Calculated properties

According to binary-encounter-Bethe (BEB) theory on Hartree-Fock orbitals with an ωB97M-V threshold, gaseous Mo(vtms)(CO)4 (name: tetracarbonyl(vinyltrimethylsilane)molybdenum) (remark: not checked against measurements; a structure keeps a stray imaginary mode) has a 50 eV total electron ionisation (EI) cross-section of 28.7 Å², a 70 eV total electron ionisation (EI) cross-section of 31.1 Å², a 100 eV total electron ionisation (EI) cross-section of 30.9 Å², a 200 eV total electron ionisation (EI) cross-section of 25.2 Å², a 500 eV total electron ionisation (EI) cross-section of 15.1 Å² and a 1000 eV total electron ionisation (EI) cross-section of 9.27 Å².